Relaxed structures from a DFT study of Hf(MeCp)2(NH3) adsorbed on Hf/N-terminated HfN(100)

They can include metastable forms and reference structures, such as a clean host or a free molecule. Learned potentials proposed many of the starting structures, and made any amorphous part.

A slab (C12H17Hf61N61), relaxed in rev-vdW-DF2 with the first 60 atoms held:
151
Lattice="13.205 0 0 -6.2141 11.6514 0 0 0 27.5" pbc="T T F"
N 0.01 0 6
Hf 8.166 0.388 6
N 3.117 0.777 6
Hf 11.273 1.165 6
N 6.224 1.554 6
Hf 1.175 1.942 6
N 9.331 2.33 6
Hf 4.282 2.719 6
N -0.767 3.107 6
Hf 7.389 3.495 6
N 2.34 3.884 6
Hf 10.496 4.272 6
N 5.447 4.661 6
Hf 0.398 5.049 6
N 8.554 5.437 6
Hf 3.505 5.826 6
N -1.544 6.214 6
Hf 6.613 6.603 6
N 1.563 6.991 6
Hf -3.485 7.379 6
N 4.671 7.768 6
Hf -0.378 8.156 6
N 7.778 8.544 6
Hf 2.729 8.933 6
N -2.32 9.321 6
Hf 5.836 9.71 6
N 0.787 10.098 6
Hf -4.262 10.486 6
N 3.894 10.875 6
Hf -1.155 11.263 6
Hf 0.01 0 8.265
N 8.166 0.388 8.265
Hf 3.117 0.777 8.265
N 11.273 1.165 8.265
Hf 6.224 1.554 8.265
N 1.175 1.942 8.265
Hf 9.331 2.33 8.265
N 4.282 2.719 8.265
Hf -0.767 3.107 8.265
N 7.389 3.495 8.265
Hf 2.34 3.884 8.265
N 10.496 4.272 8.265
Hf 5.447 4.661 8.265
N 0.398 5.049 8.265
Hf 8.554 5.437 8.265
N 3.505 5.826 8.265
Hf -1.544 6.214 8.265
N 6.613 6.603 8.265
Hf 1.563 6.991 8.265
N -3.485 7.379 8.265
Hf 4.671 7.768 8.265
N -0.378 8.156 8.265
Hf 7.778 8.544 8.265
N 2.729 8.933 8.265
Hf -2.32 9.321 8.265
N 5.836 9.71 8.265
Hf 0.787 10.098 8.265
N -4.262 10.486 8.265
Hf 3.894 10.875 8.265
N -1.155 11.263 8.265
Hf 8.164 0.393 10.523
Hf 11.278 1.162 10.53
Hf 1.178 1.915 10.525
Hf 4.271 2.694 10.537
Hf 7.389 3.494 10.525
Hf 10.492 4.271 10.523
Hf 0.402 5.05 10.521
Hf 3.506 5.825 10.518
Hf 6.625 6.62 10.535
Hf -3.487 7.406 10.542
Hf -0.396 8.167 10.528
Hf 2.729 8.928 10.52
Hf 5.857 9.719 10.525
Hf -1.182 11.253 10.541
N 3.109 0.767 10.553
N 6.217 1.547 10.573
N 9.33 2.331 10.56
N -0.762 3.104 10.564
N 2.339 3.874 10.56
N 5.447 4.658 10.577
N 8.555 5.445 10.563
N -1.546 6.219 10.564
N 1.556 6.995 10.572
N 4.677 7.772 10.558
N 7.784 8.558 10.556
N -2.321 9.322 10.59
N 0.781 10.101 10.564
N 3.898 10.872 10.563
N -6.197 11.648 10.586
Hf -4.251 10.482 10.697
Hf 6.242 1.551 12.72
Hf 9.33 2.331 12.716
Hf -0.775 3.124 12.707
Hf 2.328 3.9 12.7
Hf 5.445 4.661 12.717
Hf 8.562 5.423 12.707
Hf -1.54 6.185 12.706
Hf 1.568 6.987 12.724
Hf 4.648 7.769 12.698
Hf 0.816 10.107 12.706
Hf 3.872 10.874 12.708
Hf 13.141 0.039 12.824
Hf 3.123 0.791 12.805
N 1.16 1.972 12.788
N 4.292 2.739 12.826
N 3.505 5.824 12.846
N 6.599 6.585 12.828
N -0.345 8.136 12.787
Hf 7.765 8.524 12.788
N 5.801 9.706 12.795
N 8.168 0.395 12.855
N 11.254 1.176 12.863
N 7.386 3.497 12.85
N 10.491 4.27 12.861
N 0.4 5.046 12.85
N -3.473 7.358 12.852
N 2.731 8.931 12.851
Hf -2.259 9.287 12.885
N -1.128 11.263 12.856
N -4.28 10.487 13.014
H 6.978 7.731 14.735
H 3.497 1.807 14.752
H -0.853 8.243 15.216
N -1.511 9.038 15.168
Hf -4.512 10.675 15.204
C 2.889 1.041 15.276
H -3.405 6.94 15.327
C 7.377 8.568 15.333
H 0.885 2.107 15.371
H -0.976 9.886 15.387
H 5.58 9.94 15.445
C 1.576 1.402 15.822
H -2.225 8.964 15.901
C 6.527 9.619 15.864
C 3.552 0.25 16.317
C 9.329 7.124 16.306
C 8.434 8.325 16.289
H -1.604 11.645 16.303
H 8.741 6.223 16.56
H -3.086 7.214 17.069
C 7.065 9.991 17.113
C 1.537 0.934 17.156
C 8.231 9.218 17.36
C 2.741 0.265 17.475
H 0.702 1.068 17.842
H 6.654 10.748 17.773
H -4.348 9.269 18.246
H -2.449 10.504 18.751
C -3.076 11.405 18.823
H 3.732 0.518 19.352
H -3.946 11.175 19.455

A slab (C12H17Hf61N61), relaxed in rev-vdW-DF2 with the first 60 atoms held:
151
Lattice="13.205 0 0 -6.2141 11.6514 0 0 0 27.5" pbc="T T F"
N 0.01 0 6
Hf 8.166 0.388 6
N 3.117 0.777 6
Hf 11.273 1.165 6
N 6.224 1.554 6
Hf 1.175 1.942 6
N 9.331 2.33 6
Hf 4.282 2.719 6
N -0.767 3.107 6
Hf 7.389 3.495 6
N 2.34 3.884 6
Hf 10.496 4.272 6
N 5.447 4.661 6
Hf 0.398 5.049 6
N 8.554 5.437 6
Hf 3.505 5.826 6
N -1.544 6.214 6
Hf 6.613 6.603 6
N 1.563 6.991 6
Hf -3.485 7.379 6
N 4.671 7.768 6
Hf -0.378 8.156 6
N 7.778 8.544 6
Hf 2.729 8.933 6
N -2.32 9.321 6
Hf 5.836 9.71 6
N 0.787 10.098 6
Hf -4.262 10.486 6
N 3.894 10.875 6
Hf -1.155 11.263 6
Hf 0.01 0 8.265
N 8.166 0.388 8.265
Hf 3.117 0.777 8.265
N 11.273 1.165 8.265
Hf 6.224 1.554 8.265
N 1.175 1.942 8.265
Hf 9.331 2.33 8.265
N 4.282 2.719 8.265
Hf -0.767 3.107 8.265
N 7.389 3.495 8.265
Hf 2.34 3.884 8.265
N 10.496 4.272 8.265
Hf 5.447 4.661 8.265
N 0.398 5.049 8.265
Hf 8.554 5.437 8.265
N 3.505 5.826 8.265
Hf -1.544 6.214 8.265
N 6.613 6.603 8.265
Hf 1.563 6.991 8.265
N -3.485 7.379 8.265
Hf 4.671 7.768 8.265
N -0.378 8.156 8.265
Hf 7.778 8.544 8.265
N 2.729 8.933 8.265
Hf -2.32 9.321 8.265
N 5.836 9.71 8.265
Hf 0.787 10.098 8.265
N -4.262 10.486 8.265
Hf 3.894 10.875 8.265
N -1.155 11.263 8.265
Hf 8.174 0.39 10.544
Hf 11.277 1.154 10.52
Hf 1.165 1.926 10.538
Hf 4.275 2.711 10.518
Hf 7.395 3.509 10.532
Hf 10.489 4.288 10.528
Hf 0.404 5.052 10.525
Hf 3.491 5.826 10.528
Hf 6.627 6.618 10.48
Hf -3.503 7.387 10.508
Hf -0.366 8.16 10.526
Hf 2.727 8.944 10.536
Hf -4.28 10.471 10.531
Hf -1.144 11.273 10.527
N 3.111 0.762 10.578
N 6.227 1.567 10.559
N 9.339 2.338 10.571
N -0.773 3.108 10.564
N 2.335 3.872 10.563
N 5.444 4.665 10.556
N 8.551 5.449 10.623
N -1.546 6.225 10.575
N 1.566 6.998 10.563
N 4.673 7.774 10.58
N 7.775 8.546 10.63
N -2.32 9.322 10.573
Hf 5.853 9.706 10.573
N 0.793 10.103 10.57
N 3.904 10.867 10.596
N -6.206 11.638 10.603
N 6.519 6.548 12.609
Hf 3.131 0.787 12.722
Hf 6.231 1.554 12.717
Hf 9.319 2.372 12.714
Hf -0.767 3.127 12.706
Hf 2.33 3.886 12.719
Hf 5.427 4.631 12.691
Hf -1.523 6.216 12.715
Hf 1.552 6.987 12.721
N -3.4 7.405 12.745
Hf 4.671 7.719 12.736
Hf -2.293 9.337 12.707
Hf 0.783 10.113 12.727
N 11.262 1.194 12.757
Hf 8.527 5.517 12.838
N -0.372 8.164 12.847
N -4.243 10.475 12.8
Hf 3.872 10.908 12.79
Hf -6.187 11.647 12.836
N 8.176 0.415 12.883
N 1.172 1.939 12.854
N 4.277 2.71 12.854
N 7.384 3.528 12.864
N 10.485 4.303 12.854
N 0.397 5.051 12.861
N 3.505 5.819 12.876
N 2.728 8.933 12.853
N 5.835 9.679 12.893
N -1.155 11.274 12.864
Hf 7.808 8.444 12.98
H -0.412 1.15 14.828
C 7.914 7.05 14.844
H 10.206 0.519 14.989
H 3.043 8.79 15.022
H 5.862 6.12 15.242
H 8.619 6.228 15.197
C 12.445 0.205 15.293
H -3.908 8.821 15.349
Hf 5.954 9.504 15.276
C 6.515 6.985 15.418
C 8.28 8.412 15.421
C 4.777 11.568 15.458
H 3.81 7.443 15.564
N 3.778 8.465 15.672
H -4.239 11.341 15.961
C 6.881 11.402 16.511
H 3.452 8.636 16.63
C 6.505 7.633 16.718
C 7.593 8.533 16.704
C 1.334 0.005 16.802
C 4.625 11.021 16.787
H 1.508 1.085 16.953
H 3.676 10.739 17.242
C 5.876 10.938 17.407
H 4.674 6.896 17.636
H 7.956 9.103 17.555
H -4.538 11.139 17.709
C 5.684 7.242 17.909
H 6.159 6.397 18.438
H 6.064 10.524 18.398
H 5.577 8.065 18.633

A slab (C12H17Hf61N61), relaxed in rev-vdW-DF2 with the first 60 atoms held:
151
Lattice="13.205 0 0 -6.2141 11.6514 0 0 0 27.5" pbc="T T F"
N 0.01 0 6
Hf 8.166 0.388 6
N 3.117 0.777 6
Hf 11.273 1.165 6
N 6.224 1.554 6
Hf 1.175 1.942 6
N 9.331 2.33 6
Hf 4.282 2.719 6
N -0.767 3.107 6
Hf 7.389 3.495 6
N 2.34 3.884 6
Hf 10.496 4.272 6
N 5.447 4.661 6
Hf 0.398 5.049 6
N 8.554 5.437 6
Hf 3.505 5.826 6
N -1.544 6.214 6
Hf 6.613 6.603 6
N 1.563 6.991 6
Hf -3.485 7.379 6
N 4.671 7.768 6
Hf -0.378 8.156 6
N 7.778 8.544 6
Hf 2.729 8.933 6
N -2.32 9.321 6
Hf 5.836 9.71 6
N 0.787 10.098 6
Hf -4.262 10.486 6
N 3.894 10.875 6
Hf -1.155 11.263 6
Hf 0.01 0 8.265
N 8.166 0.388 8.265
Hf 3.117 0.777 8.265
N 11.273 1.165 8.265
Hf 6.224 1.554 8.265
N 1.175 1.942 8.265
Hf 9.331 2.33 8.265
N 4.282 2.719 8.265
Hf -0.767 3.107 8.265
N 7.389 3.495 8.265
Hf 2.34 3.884 8.265
N 10.496 4.272 8.265
Hf 5.447 4.661 8.265
N 0.398 5.049 8.265
Hf 8.554 5.437 8.265
N 3.505 5.826 8.265
Hf -1.544 6.214 8.265
N 6.613 6.603 8.265
Hf 1.563 6.991 8.265
N -3.485 7.379 8.265
Hf 4.671 7.768 8.265
N -0.378 8.156 8.265
Hf 7.778 8.544 8.265
N 2.729 8.933 8.265
Hf -2.32 9.321 8.265
N 5.836 9.71 8.265
Hf 0.787 10.098 8.265
N -4.262 10.486 8.265
Hf 3.894 10.875 8.265
N -1.155 11.263 8.265
Hf 8.161 0.391 10.53
N 3.126 0.788 10.548
Hf 11.275 1.161 10.522
Hf 1.201 1.954 10.541
Hf 7.365 3.485 10.523
Hf 10.496 4.276 10.52
Hf 0.416 5.039 10.527
Hf 3.508 5.799 10.54
Hf 6.597 6.582 10.538
Hf -3.487 7.379 10.517
Hf -0.382 8.155 10.521
Hf 2.733 8.934 10.523
Hf 5.836 9.709 10.524
Hf -4.251 10.507 10.535
Hf -1.156 11.287 10.526
N 0.017 0.005 10.567
N 6.217 1.557 10.585
N 9.327 2.333 10.562
N -0.76 3.106 10.569
N 2.342 3.884 10.592
N 5.441 4.648 10.559
N 8.546 5.431 10.559
N -1.537 6.209 10.573
N 1.568 6.987 10.564
N 4.668 7.759 10.573
N 7.776 8.545 10.576
N -2.32 9.329 10.559
N 0.782 10.1 10.565
N 3.896 10.874 10.56
Hf 4.272 2.725 10.696
Hf 13.199 0.002 12.712
Hf 9.352 2.33 12.705
Hf -0.792 3.095 12.713
Hf 8.573 5.435 12.699
Hf -1.55 6.217 12.725
Hf 1.558 7.022 12.706
Hf 4.66 7.783 12.719
Hf 7.778 8.542 12.716
Hf -2.308 9.302 12.7
Hf 0.795 10.079 12.712
Hf 3.896 10.874 12.716
Hf 3.112 0.756 12.788
Hf 6.297 1.502 12.826
N 7.421 3.497 12.778
Hf 5.454 4.678 12.804
N 0.364 5.071 12.783
N 6.625 6.618 12.831
N -3.487 7.379 12.846
N 5.839 9.708 12.849
N -4.274 10.464 12.821
N -1.141 11.229 12.803
N 8.187 0.376 12.864
N 11.273 1.16 12.858
N 1.151 1.943 12.859
Hf 2.281 3.927 12.89
N 10.493 4.272 12.85
N 3.492 5.85 12.854
N -0.381 8.157 12.852
N 2.734 8.938 12.856
N 4.295 2.708 13.001
H -3.487 11.382 14.694
H 6.075 5.511 14.801
Hf 4.54 2.548 15.187
H 7.687 3.371 15.221
N 1.696 4.482 15.161
H 0.705 4.776 15.18
C 3.244 0.516 15.28
C 5.779 4.583 15.325
H 2.264 5.287 15.447
C 6.762 3.596 15.742
H -1.007 11.12 15.704
H 1.438 1.692 15.913
H 1.872 3.751 15.858
C 4.47 0.208 16.001
C 2.465 1.395 16.126
C 4.795 4.663 16.404
H 4.054 5.452 16.511
C 6.435 3.156 17.044
C 4.371 0.85 17.259
H 7.414 1.253 17.321
C 3.147 1.563 17.349
C 5.251 3.819 17.445
C 7.271 2.211 17.848
H 5.116 0.807 18.049
H 8.272 2.64 18.015
H 2.363 3.334 18.332
H 4.759 3.675 18.403
C 2.612 2.282 18.549
H 6.83 2.006 18.832
H 1.687 1.796 18.9
H 3.327 2.269 19.382

A slab (C12H17Hf61N61), relaxed in rev-vdW-DF2 with the first 60 atoms held:
151
Lattice="13.205 0 0 -6.2141 11.6514 0 0 0 27.5" pbc="T T F"
N 0.01 0 6
Hf 8.166 0.388 6
N 3.117 0.777 6
Hf 11.273 1.165 6
N 6.224 1.554 6
Hf 1.175 1.942 6
N 9.331 2.33 6
Hf 4.282 2.719 6
N -0.767 3.107 6
Hf 7.389 3.495 6
N 2.34 3.884 6
Hf 10.496 4.272 6
N 5.447 4.661 6
Hf 0.398 5.049 6
N 8.554 5.437 6
Hf 3.505 5.826 6
N -1.544 6.214 6
Hf 6.613 6.603 6
N 1.563 6.991 6
Hf -3.485 7.379 6
N 4.671 7.768 6
Hf -0.378 8.156 6
N 7.778 8.544 6
Hf 2.729 8.933 6
N -2.32 9.321 6
Hf 5.836 9.71 6
N 0.787 10.098 6
Hf -4.262 10.486 6
N 3.894 10.875 6
Hf -1.155 11.263 6
Hf 0.01 0 8.265
N 8.166 0.388 8.265
Hf 3.117 0.777 8.265
N 11.273 1.165 8.265
Hf 6.224 1.554 8.265
N 1.175 1.942 8.265
Hf 9.331 2.33 8.265
N 4.282 2.719 8.265
Hf -0.767 3.107 8.265
N 7.389 3.495 8.265
Hf 2.34 3.884 8.265
N 10.496 4.272 8.265
Hf 5.447 4.661 8.265
N 0.398 5.049 8.265
Hf 8.554 5.437 8.265
N 3.505 5.826 8.265
Hf -1.544 6.214 8.265
N 6.613 6.603 8.265
Hf 1.563 6.991 8.265
N -3.485 7.379 8.265
Hf 4.671 7.768 8.265
N -0.378 8.156 8.265
Hf 7.778 8.544 8.265
N 2.729 8.933 8.265
Hf -2.32 9.321 8.265
N 5.836 9.71 8.265
Hf 0.787 10.098 8.265
N -4.262 10.486 8.265
Hf 3.894 10.875 8.265
N -1.155 11.263 8.265
Hf 8.174 0.383 10.532
Hf 11.278 1.145 10.532
Hf 1.171 1.932 10.532
Hf 4.282 2.72 10.535
Hf 7.391 3.494 10.533
Hf 10.496 4.271 10.532
Hf 0.399 5.047 10.536
Hf 3.512 5.837 10.534
Hf 6.608 6.622 10.529
Hf -3.494 7.386 10.532
Hf -0.381 8.155 10.53
Hf 2.745 8.936 10.529
Hf 5.837 9.711 10.483
Hf -4.277 10.481 10.529
Hf -1.154 11.262 10.531
N 3.111 0.77 10.578
N 6.225 1.553 10.569
N 9.337 2.323 10.571
N -0.768 3.097 10.571
N 2.341 3.883 10.567
N 5.451 4.67 10.575
N 8.549 5.443 10.575
N -1.546 6.214 10.57
N 1.569 6.996 10.576
N 4.676 7.778 10.593
N 7.772 8.55 10.592
N -2.327 9.324 10.582
N 0.794 10.094 10.574
N 3.893 10.872 10.594
N -6.204 11.646 10.592
N 5.824 9.746 12.572
Hf 3.129 0.782 12.727
Hf 6.225 1.553 12.721
Hf 9.327 2.33 12.719
Hf -0.765 3.113 12.719
Hf 2.342 3.885 12.719
Hf 5.448 4.651 12.724
Hf 8.561 5.433 12.723
Hf -1.544 6.212 12.723
Hf 1.555 6.984 12.725
Hf -2.312 9.317 12.734
Hf 0.778 10.1 12.722
N 11.276 1.156 12.817
N 6.616 6.599 12.829
N 2.717 8.927 12.817
N -4.251 10.489 12.813
Hf 3.904 10.858 12.85
N 8.176 0.379 12.866
N 1.171 1.931 12.861
N 4.282 2.72 12.866
N 7.391 3.495 12.862
N 10.497 4.268 12.863
N 0.399 5.045 12.866
N 3.512 5.835 12.868
N -3.496 7.384 12.869
Hf 4.674 7.775 12.86
N -0.379 8.154 12.861
Hf 7.771 8.552 12.862
N -1.153 11.264 12.857
Hf 6.996 11.635 12.865
C 6.797 9.203 14.941
C 5.254 8.807 14.956
H 11.039 1.511 15.187
C 4.516 10.133 15.203
C 6.8 10.738 15.19
H 3.493 10.078 15.603
H -5.495 11.192 15.62
H 7.328 8.55 15.736
H 5.081 7.993 15.759
C 5.468 11.159 15.764
C 11.29 0.916 16.092
H 2.654 7.853 16.524
H 12.106 1.442 16.613
H 10.408 0.936 16.752
Hf 5.888 9.47 17.058
H -4.451 9.8 17.058
H 3.573 6.488 17.199
C 3.046 7.418 17.459
N -5.105 9.766 17.85
H 2.954 10.351 17.838
H 2.178 7.147 18.082
C 3.947 8.375 18.181
C 3.757 9.783 18.303
H -4.997 10.649 18.36
H -4.789 9.018 18.474
C 5.104 8.04 18.947
H 5.499 7.035 19.081
C 4.779 10.321 19.13
H 4.878 11.363 19.426
C 5.605 9.235 19.537
H 6.469 9.305 20.196
